Simulation summary

diffusion of Ru along the Rh(111)–α-Al$_2$O$_3$(0001) coincidence boundary, Al$_2$O$_3$ being Al-terminated, matched at 3:1 surface cells, rotated by 30°, Al2O3 strained by -2.2% and -2.2% | RPBE (remark: the same calculation in r2SCAN missed its lab check; an idealized interface; not relaxed in its magnetic state; the cell's two interfaces act on each other across the thin layer) | migration barrier of the pair of substitutional Ru and a vacancy on Rh sites (along [-101]) 2.01 eV | migration barrier of the pair of substitutional Ru and a vacancy on Rh sites (along [1-21]) 2.01 eV